AsCoO4 [#30], point defect Zn_Co, substituted fraction x = 1/4 by DFT-r2SCAN -> total spin magnetic moment of the cell 1 μB, highest spin magnetic moment among all atomic sites 0.274 μB
Nb7S12 [#12] by rev-vdW-DF2 -> formation energy per atom -1.3 eV per atom